Formula	Symmetry	Case	Method	Result
Ag4Cu5O10	No. 12	-	r²SCAN	bulk modulus 131 GPa
Pd3RhSe4	No. 10	double counting: fixed, bands: pbesol, kelvin: 600	PBEsol+DMFT at 600 K with a fixed double counting, paramagnetic	paramagnet's gap by DMFT 0.0 eV; mass enhancement by DMFT 1.26; electronic heat capacity coefficient γ by DMFT, per formula unit 9.7 mJ/(mol K²); paramagnet's largest lasting local moment along one axis by DMFT 0.23 μB; largest instantaneous local moment along one axis by DMFT 1.25 μB
MgAgBi	F-43m	-	r2SCAN+rVV10	density 7.24 g/cm³; cohesive energy 2.57 eV/atom; states at Fermi level 0.018 per eV per atom
Ga4O3	C2/c	-	r²SCAN	volume 15.1 Å³/atom